Calculated properties

[GFN1-xTB (tight binding)] SnGe2C4Si (I-4): energy of mixing from SnGe6Si and SnC6Si in the I-4 structure = 141.1 meV/atom